Simulation summary

| Formula | Symmetry | System | Theory | Remark | Result |
|---|---|---|---|---|---|
| Si2N2O | Cmc21 | (010) surface, 8.3 Å film | DFT (LDA) | - | ionization potential 6.83 eV |
| manganese platinum antimonide (MnPtSb) | F-43m, no. 216 | neutral vacant platinum site (Va(Pt)), 24-atom cell | DFT-r2SCAN | - | N(E) within ~0.4 eV of E_F 0.329 states/eV per atom; spin polarization near the Fermi level 41.46 %; net spin magnetization integrated over the cell 33.18 Bohr magnetons; maximum site-projected spin moment 4.168 Bohr magnetons |
| hafnium titanium nitride (HfTiN2) | P-6m2, no. 187 | - | MACE-MPA-0 (machine-learned potential) | - | isotropic shear modulus μ (Hill approximation) 159.8 GPa; aggregate Young's modulus Y (VRH) 398.3 GPa; C11 503.2 GPa; C12 156.6 GPa; C13 118.5 GPa; C33 559.2 GPa |
| As2Si3O9 | P6_3/m, no. 176 | neutral vacant arsenic site (Va(As)), 28-atom cell | PBE+D3(BJ) | - | mean outward NN displacement Δr around the defect -0.221 Å; maximum host-atom displacement 0.314 Å |
| gallium aluminum phosphide (GaAlP2) | P3m1, no. 156 | neutral vacant phosphorus site (Va(P)) (site 6 of 6), 36-atom cell | PW91 | doubtful | net spin magnetization integrated over the cell 0.250 Bohr magnetons; maximum site-projected spin moment 0.024 Bohr magnetons |
| Ta2WMo2 intermetallic | C2/m, no. 12 | - | PET-MAD-S 1.6 (machine-learned potential) | without LO-TO splitting | highest optical phonon frequency at Γ 200 cm-1 |
| PtAgCuIn intermetallic | Pmmm, no. 47 | - | vdW-DF-cx | - | N(E) within ~0.4 eV of E_F 0.356 states/eV per atom |
| ε-indium(II) selenide | P-6m2, no. 187 | two-dimensional structure, 2 layers | optB88-vdW | - | harmonic mean of the directional hole effective masses 2.356 m0 |